DFT results

With a search for hops corrected in HSE06 (with a learned potential, which alone relaxed some or all structures), we obtain for Ho2Ti2O7 (space group Fd-3m) a lowest barrier to long-range interstitial Cu migration with the HSE06 hybrid functional of 1.175 eV.
Calculations on α-strontium aluminate with a search for hops corrected in HSE06 (with a learned potential, which alone relaxed some or all structures) yield a lowest barrier to long-range interstitial Cu migration with the HSE06 hybrid functional of 1.38 eV.